Calculated properties

Crystal & Symmetry & Functional & Bulk modulus [GPa] \\
\hline
rock-salt BiSc & - & r²SCAN+rVV10 & 66 \\
Fe2P-type Pd2Si & - & r²SCAN & 192 \\
monoclinic cadmium palladium telluride Cd15PdTe15 & Pc & r²SCAN & 41 \\
Li2InGaSi2Te2Se6 & P1 & r²SCAN+rVV10 & 29 \\
InGa3Se5 & C2 & r²SCAN+rVV10 & 28 \\
orthorhombic YHf2Re6 intermetallic & Cmcm & r²SCAN & 252 \\
monoclinic HgAg2GeTeS3 & Cm & r²SCAN+rVV10 & 49 \\
cubic TaWMoRe intermetallic & F-43m & r²SCAN & 296 \\
tetragonal Be2GeSiP4 & I-4 & r²SCAN & 95 \\
tetragonal Zr3Na2As3S2 & I4/mmm & r²SCAN+rVV10 & 76 \\
Fe6GeSb3 & R3m & r²SCAN & 106 \\
Cu3Au-type Pt3Hf & - & r²SCAN & 252 \\
hexagonal rhenium technetium carbide Re3TcC2 & P6_3/mmc & r²SCAN & 410 \\
monoclinic barium cobalt sulfide BaCoS2 & P2_1/m & r²SCAN & 51 \\
HgCd5Te6 & P31m & r²SCAN+rVV10 & 42 \\
monoclinic titanium vanadium nitride Ti4VN5 & C2/m & r²SCAN & 285 \\
cubic Ni6IrPd intermetallic & Fm-3m & r²SCAN & 207 \\
tetragonal TiSiS & P4/nmm & r²SCAN & 137 \\
hexagonal indium molybdenum nitride In2Mo4N3 & P-6m2 & r²SCAN & 204 \\
Fe3Al3Si2 & P-1 & r²SCAN & 150 \\
orthorhombic Sc5Pt2In4 intermetallic & Pbam & r²SCAN & 90 \\
monoclinic hafnium niobium carbide Hf5NbC5 & C2/m & r²SCAN & 227 \\
cubic zirconium carbide Zr8C7 & Fm-3m & r²SCAN & 210 \\
tetragonal CoNi2Ga4 intermetallic & I4/mmm & r²SCAN & 150 \\
monoclinic thallium magnesium indium sulfide TlMg4In7S16 & P2/m & r²SCAN & 73 \\
Sc2S3 & P-1 & r²SCAN & 71 \\
double perovskite MnMgLa2O6 & - & r²SCAN+U & 157 \\
LaIn3 & Pm-3m & r²SCAN & 55 \\
ScGeS3 & R-3 & r²SCAN & 27 \\
GdScTeO6 & P321 & r²SCAN & 139 \\
orthorhombic cesium titanium chloride Cs2TiCl4 & Pnma & r²SCAN+U & 10 \\
PtZnGa & Pnma & r²SCAN+rVV10 & 145 \\